Simulation summary

Compound; System; Functional; Remark; ¹⁷O quadrupole coupling constant (C_Q) [MHz]; EFG asymmetry parameter η
InGaZnO4 (amorphous, quench rate = 3 K/ps); O atom (bonded to 1 In and 2 Ga at 1.89 to 2.09 Å), pristine, quenched model 8; r2SCAN; "such values missed their lab check; a learned potential made the glass"; 3.81; 0.43